Simulation summary

1. CrLaAs2 [R-3m]: MACE-MPA-0 (machine-learned potential) K_0 70 GPa
2. ZnCd3Hg4Te8 [Cm]: Stillinger-Weber (force field) K_0 44 GPa
3. PdNi3Co4 [P-6m2]: EAM (force field) K_0 173 GPa
4. CrNb3 [C2/m]: PET-OMat-S (machine-learned potential) K_0 183 GPa
5. Pd2Cr2W3MoN2 [Fmmm]: MACE-MPA-0 (machine-learned potential) K_0 280 GPa
6. LaBaTe2 [R-3m]: PBEsol K_0 45 GPa
7. In2AgAu6 [P4_2/mnm]: PET-OMAD-S (machine-learned potential) K_0 124 GPa
8. Ru2EuSi2 [I4/mmm]: r2SCAN K_0 113 GPa
9. MgTiNi [P4/nmm]: PET-OMat-S (machine-learned potential) K_0 72 GPa
10. PtNiRh2Ge2 [P-4m2]: PET-OMat-S (machine-learned potential) K_0 171 GPa
11. Ga2Co5Mn [I4/mmm]: r2SCAN K_0 189 GPa
12. Ni4TiZrHfAs2P2 [Pm]: SevenNet-0 (machine-learned potential) K_0 142 GPa